DFT results

At the crystal optics for second-harmonic generation (r2SCAN's bands, shifted to HSE06's gap) level, NaPS$_{3}$ (P2$_{1}$, No. 4) (wavelength: 1550) shows a SHG walk-off angle (best PM direction, 1550 nm fundamental) of 4.7 degrees, an optical birefringence at 1550 nm of 0.164 and a shortest phase-matching SHG output wavelength of 360 nm.